DFT-r2SCAN run on single water molecule incorporated molecularly or as two hydroxyl groups in amorphous indium gallium zinc oxide (In:Ga:Zn = 2:1:2), mean over sites beside voids (remark: a learned potential made the glass; not checked against measurements, and a related check on crystals missed) finished: energy change on splitting the molecule into two hydroxyl groups = -0.28 eV